First-principles data

Sr<sub>2</sub>HfSnO<sub>6</sub> (strontium hafnium tin oxide) (I4/m), (100) slab, 8.7 Å thick layer by GGA-PBE -> electron affinity 3.5 eV